Calculated properties

formula & space group & system & functional & remark & result \\
\hline
U$_{2}$Ru$_{3}$Al & P6$_{3}$/mmc, no. 194 & - & GGA-PBEsol & - & softest optical mode frequency at q = 0 (negative if unstable) -42.26 cm⁻¹ \\
VRuNiPt & Pmmm, no. 47 & - & MACE-MPA-0 (machine-learned potential) & - & softest optical mode frequency at q = 0 (negative if unstable) 107.6 cm⁻¹ \\
RhZn$_{7}$ & Fm$\bar{3}$m, no. 225 & - & GGA-PBEsol & - & softest optical mode frequency at q = 0 (negative if unstable) 101.1 cm⁻¹ \\
Be$_{2}$ZnS$_{2}$Se & Cmc2$_{1}$, no. 36 & - & MACE-MPA-0 (machine-learned potential) & - & softest optical mode frequency at q = 0 (negative if unstable) 85.97 cm⁻¹ \\
GaCuSO & R3m, no. 160 & - & MACE-MPA-0 (machine-learned potential) & - & softest optical mode frequency at q = 0 (negative if unstable) 51.10 cm⁻¹ \\
MnNiSe$_{2}$O$_{8}$ & P$\bar{3}$m1, no. 164 & - & HSE12s & not the ground state & softest optical mode frequency at q = 0 (negative if unstable) 57.53 cm⁻¹ \\
Ti$_{6}$Ge$_{2}$Si & P$\bar{6}$2m, no. 189 & - & HSE & - & softest optical mode frequency at q = 0 (negative if unstable) 146.6 cm⁻¹ \\
Li6UO6 & R-3m & +1% biaxial strain in the (0001) plane & r²SCAN & - & softest optical mode frequency at q = 0 (negative if unstable) 62.20 cm⁻¹; relative permittivity ε$_{r}$ (electronic contribution, averaged over directions) 3.032; static refractive index n(0) averaged over directions 1.741; signed birefringence (n$_{ε}$ − n$_{ω}$) -0.071 \\
Pd$_{6}$AuPt & P4/mmm, no. 123 & - & EAM (force field) & - & softest optical mode frequency at q = 0 (negative if unstable) 77.44 cm⁻¹ \\
Sc$_{2}$MnCuC & P4/mmm, no. 123 & - & r²SCAN & not the ground state; doubtful & softest optical mode frequency at q = 0 (negative if unstable) 75.26 cm⁻¹ \\
NpPt & Cmcm & +2% biaxial strain in the (001) plane & GGA-PBEsol & - & softest optical mode frequency at q = 0 (negative if unstable) 47.68 cm⁻¹ \\
Mg$_{4}$PdHg$_{2}$ & R$\bar{3}$m, no. 166 & - & BEEF-vdW & - & softest optical mode frequency at q = 0 (negative if unstable) 41.72 cm⁻¹ \\
As1 Cl3 H4 Pb1 & R3 & - & GGA-PBEsol & - & softest optical mode frequency at q = 0 (negative if unstable) -113.8 cm⁻¹ \\
FePtP$_{6}$ & C2/m, no. 12 & - & PET-OMat-S (machine-learned potential) & - & softest optical mode frequency at q = 0 (negative if unstable) 139.9 cm⁻¹ \\
TiTe$_{3}$Se & Ama2, no. 40 & - & HSE & - & softest optical mode frequency at q = 0 (negative if unstable) 57.40 cm⁻¹ \\
Ca3ZrTi2O9 & P-3m1 & - & GGA-PBEsol & - & softest optical mode frequency at q = 0 (negative if unstable) -191.7 cm⁻¹; relative permittivity ε$_{r}$ (electronic contribution, averaged over directions) 5.513; static refractive index n(0) averaged over directions 2.348; signed birefringence (n$_{ε}$ − n$_{ω}$) -0.020 \\
YScSn$_{6}$ & P4/mmm, no. 123 & - & PET-MAD-S 1.6 (machine-learned potential) & - & softest optical mode frequency at q = 0 (negative if unstable) 34.69 cm⁻¹ \\
SrIr$_{2}$SiGe & I4mm, no. 107 & - & MACE-MPA-0 (machine-learned potential) & - & softest optical mode frequency at q = 0 (negative if unstable) 110.0 cm⁻¹ \\
InSnSb & I4mm, no. 107 & - & GGA-PBEsol & - & softest optical mode frequency at q = 0 (negative if unstable) 62.58 cm⁻¹ \\
Pb2AlNbO6 & Fm-3m & - & BEEF-vdW & - & softest optical mode frequency at q = 0 (negative if unstable) 45.70 cm⁻¹ \\
CaIn$_{2}$I$_{4}$ & C2/m, no. 12 & - & GGA-PBEsol & - & softest optical mode frequency at q = 0 (negative if unstable) 27.52 cm⁻¹ \\
C18H10Cl2N2O4 & P21/c & - & BEEF-vdW & - & softest optical mode frequency at q = 0 (negative if unstable) 28.50 cm⁻¹ \\
Ca$_{8}$Hg$_{6}$AlCd & Cmmm, no. 65 & - & SevenNet-l3i5 (machine-learned potential) & - & softest optical mode frequency at q = 0 (negative if unstable) 28.72 cm⁻¹ \\
Mg2Hg3Zn2S7 & R3m & - & SevenNet-0 (machine-learned potential) & - & softest optical mode frequency at q = 0 (negative if unstable) 19.40 cm⁻¹ \\